At the DFT-r2SCAN level, FeUB4 (Pbam) shows a bulk modulus of 226 GPa. At the DFT-r2SCAN level, VCdNaO4 (Cmcm) shows a bulk modulus of 64 GPa. According to DFT-r2SCAN, Sn4CoY2 (Amm2) has a bulk modulus of 71 GPa. According to r2SCAN+rVV10, RhGeSe4 (C2/m) has a bulk modulus of 60 GPa.